Calculated properties

MgNiO2 (space group I41/amd), +1% equibiaxial strain in (001) | MACE-MPA-0 (machine-learned potential) (remark: not the ground state; without LO-TO splitting) | highest-frequency Γ mode without LO–TO splitting 430 1/cm
Y4P3Se (space group I4/mmm) | SevenNet-0 (machine-learned potential) (remark: without LO-TO splitting) | highest-frequency Γ mode without LO–TO splitting 304 1/cm
WO3 (tungstia) (space group P-421m), (100)-plane biaxial strain: -2.25%, cell clamped out of plane | HSE06 (remark: without LO-TO splitting) | highest-frequency Γ mode without LO–TO splitting 1094 1/cm
NaTlBa2Br6 (space group R3) | PET-OMat-S (machine-learned potential) (remark: without LO-TO splitting) | highest-frequency Γ mode without LO–TO splitting 124 1/cm
ordered In0.75Ga0.25Se (space group R3m) | rVV10 (remark: without LO-TO splitting) | highest-frequency Γ mode without LO–TO splitting 241 1/cm
WC-type molybdenum mononitride | PBEsol (remark: without LO-TO splitting) | highest-frequency Γ mode without LO–TO splitting 508 1/cm
rock-salt yttrium(III) nitride (space group Fm-3m), under uniaxial strain of -3% in the [001] direction | HSE06 (remark: without LO-TO splitting) | highest-frequency Γ mode without LO–TO splitting 313 1/cm
ordered Cs1.5Rb0.5Se (space group P-4m2) | LDA (remark: without LO-TO splitting) | highest-frequency Γ mode without LO–TO splitting 115 1/cm
Ir2RhAl3 (space group Cmmm), -1% equibiaxial strain in (001) | HSE06 (remark: without LO-TO splitting) | highest-frequency Γ mode without LO–TO splitting 381 1/cm
CdZn3W4O16 (space group P2), +1% biaxial strain in the (100) plane | r²SCAN (remark: without LO-TO splitting) | highest-frequency Γ mode without LO–TO splitting 898 1/cm
Au2B (space group Pnnm) | HISS (remark: without LO-TO splitting) | highest-frequency Γ mode without LO–TO splitting 551 1/cm
ordered In0.8Al0.2As (space group R3m) | MACE-MPA-0 (machine-learned potential) (remark: without LO-TO splitting) | highest-frequency Γ mode without LO–TO splitting 328 1/cm
In2SnPb (space group I-4m2) | HSE06 (remark: without LO-TO splitting) | highest-frequency Γ mode without LO–TO splitting 102 1/cm
ScAuF6 (space group R-3) | PBEsol (remark: without LO-TO splitting) | highest-frequency Γ mode without LO–TO splitting 572 1/cm
Au2Cu2SnSb (space group I4mm) | HSE06 (remark: without LO-TO splitting) | highest-frequency Γ mode without LO–TO splitting 174 1/cm
RbK4CuO2S (space group P4/mmm) | HISS+SOC (remark: without LO-TO splitting) | highest-frequency Γ mode without LO–TO splitting 653 1/cm